* Ru substituting for Co at the Σ11 (113)[1-10] symmetric tilt grain boundary in fluorite CoSi2, one solute atom per 0.94 nm²: DFT (r2SCAN) (remark: not checked against measurements) minimum segregation energy over all sites, relative to a substitutional site in bulk CoSi2 (negative if bound) -1.47 eV
* S incorporated on the Si sublattice where Si-terminated CoSi2(111) meets β-Si3N4(0001) in a coincidence lattice, solute coverage 1 atom per 0.49 nm², 4:1 coincidence cell, 0° rotation, Si3N4 strained -1.2% and -1.2%: RPBE (remark: not checked against measurements; an idealized interface, with no sites tried inside the Si3N4) minimum segregation energy over all sites, relative to a substitutional site in bulk CoSi2 (negative if bound) -0.07 eV
* Cl substituting for Co at the coincidence interface of Si-terminated CoSi2(111) with N-terminated WC-type TaN(0001), substituting on the most compressed Co site, one solute atom per 0.86 nm², matched at 7:12 surface cells, rotated by 10.9°, TaN strained by -2.2% and -2.2%: DFT (r2SCAN) (remark: not checked against measurements; an idealized interface, with no sites tried inside the TaN; a lower structure may exist; the clean interface may be only metastable) E_seg vs. substitutional solute in bulk CoSi2 (E_seg < 0: segregation favored) -0.74 eV